DFT results

tetragonal Ba2ZrPbO6 (P4/mmm, tetragonal) by MACE-MPA-0 (machine-learned potential) => V/N 15.9 Å³/atom
MnNbO4 (Cmmm) by MACE-MPA-0 (machine-learned potential) (remark: not the ground state) => V/N 11.9 Å³/atom
rhombohedral Cd2BiTaO6 (R-3, rhombohedral) by MACE-MPA-0 (machine-learned potential) => G_VRH 53.78 GPa, E_VRH 142.7 GPa, second-order elastic constant C11 241.4 GPa, second-order elastic constant C12 122.4 GPa, second-order elastic constant C13 93.89 GPa, second-order elastic constant C33 164.8 GPa
rhombohedral Y2Sc3N5 (R-3m, rhombohedral) by PET-OMAD-S (machine-learned potential) => second-order elastic constant C44 146.6 GPa